Computed values

r2SCAN predicts that SrHfO3 (space group R-3) (+2% biaxial strain in the (0001) plane, other dimensions held) has a mean nearest-neighbour distance of 2.159 Å, a shortest bond length from O to its first coordination sphere of 2.075 Å and a longest O–neighbour distance in the first coordination sphere of 2.177 Å.
PET-OMAD-S (machine-learned potential) predicts that CuRhScZr (space group F-43m, #216) has a volume of 16.8 Å³/atom.
HSE06 gives Mg2HfIn (space group P4/mmm) a volume of 21.1 Å³/atom.
r2SCAN+rVV10 gives ZrNiSi4 (space group R-3m) a volume of 15.5 Å³/atom.